Simulation summary

Crystal  System  Functional  Remark  Result
amorphous multicomponent oxide with In, Ga and Zn cations in a mole ratio of 3:2:1  In atom (bonded to 5 O; 3.70 Å from the defect) at an O vacancy (charge 0; the missing O was bonded to 1 In, 1 Ga and 1 Zn; nearest metals Zn at 1.6 Å, Ga at 1.6 Å, In at 2.2 Å, Ga at 3.2 Å and Ga at 3.7 Å)  LAK on r2SCAN geometries  such values missed their lab check, which had only other elements; a learned potential made the glass  ¹¹⁵In nuclear quadrupole coupling constant (C_Q) -112 MHz
InGaZnO4 in the amorphous phase  O atom (bonded to 2 In and 2 Zn; to 2 In and 1 Zn without the defect; 2.67 Å from the defect) at an O vacancy holding one H (charge -1; as H on metal; the missing O was bonded to 1 Ga and 3 Zn; nearest metals Zn at 1.6 Å, Zn at 1.8 Å, Ga at 1.9 Å, Zn at 2.0 Å and In at 3.4 Å)  DFT-r2SCAN  such values missed their lab check; a learned potential made the glass; metals trap two of the electrons, and in HSE06 such forms are almost never as stable as charge +1  ¹⁷O quadrupole coupling constant (C_Q) -3.42 MHz; asymmetry parameter η of the electric field gradient tensor 0.18
amorphous multicomponent oxide with In, Ga and Zn cations in a mole ratio of 1:3:2  O atom (bonded to 1 In, 1 Ga and 2 Zn; 3.01 Å from the defect) at an O vacancy (charge 0; the missing O was bonded to 2 In and 1 Ga; nearest metals In at 1.3 Å, In at 1.8 Å, Ga at 2.9 Å, Zn at 3.3 Å and Zn at 3.5 Å)  HSE06 on r2SCAN geometries  such values missed their lab check; a learned potential made the glass  ¹⁷O quadrupole coupling constant (C_Q) -3.79 MHz
hydroxylated m-ZrO2(001) with 7.5 bridging OH per nm²  reaction O-AlMe(OiPr)* + H2O → O-Al(OH)(OiPr)* + CH4 (co-reactant's ligand exchange; following O-H* + AlMe2(OiPr) → O-AlMe(OiPr)* + CH4; the grafted Al is bonded to two O and one OH of the surface), A_cell = 1.07 nm²  r2SCAN+rVV10  this method missed its lab check on barriers  activation energy Ea measured from the adsorbed state 0.85 eV; relative energy of the TS (separated reactants = 0) -0.19 eV; transition-state energy relative to the adsorbed products 1.07 eV